1. Ag2InSb (space group No. 47): r2SCAN (remark: doubtful: it relaxed to a cell whose proportions differ from the given one's by over 8%) mean density of states in a window of roughly ±0.2 eV centred on E_F 0.389 states/eV per atom, average Fermi velocity 8.949 10⁵ m/s